Compound  Symmetry  System  Method  Work function [eV]
Pd3P  -  (010)-oriented film, thickness ≈ 7 Å, Pt substituted for the outermost Pd  PBEsol  5.35
VNiSi  F-43m  (110)-oriented surface, 9.6 Å thick film  optB86b-vdW  4.86
NaSi2  P4132  (001) surface, 8.0 Å film  PBEsol  2.97
PtIn2  Fm-3m  (111)-oriented surface, 11.2 Å thick film  PBE  3.98
CoCuGa3  P3m1  (11-20) surface, 4.1 Å film  PBE  4.44
L12 ScPd3  -  (111)-oriented surface, 6.8 Å thick film  PBE  4.44
MgNi4S6  R-3  (0001) surface, 16.0 Å film  PBEsol  5.10
Hf2TiS6  -  neutral hafnium monovacancy (VHf) in a sheet, 36-atom simulation cell  PBE  6.53